Q: What does DFT-PBE give for ordered Sn2SbBr0.25Cl0.75 [R-3m]?
A: The E_f is -0.30 eV per atom.

Task: estimate the DFT (LDA) result for B1 Si2 Ti6 [P-62m] (remark: doubtful: it includes the strain energy of another functional's geometry).
Answer: E_f -0.70 eV per atom

Task: estimate the DFT-PBEsol result for Al1 Hf3 N1 [Cmcm].
Answer: E_f -1.06 eV per atom

Q: What does PET-MAD-S 1.6 (machine-learned potential) give for Al1 N4 Sc2 Y1 [R3m]?
A: The E_f is -1.86 eV per atom.